Crystal; Symmetry; Method; Bulk modulus [GPa]
orthorhombic CoPtNi3Cu2Al7; Amm2; PET-OMat-S (machine-learned potential); 150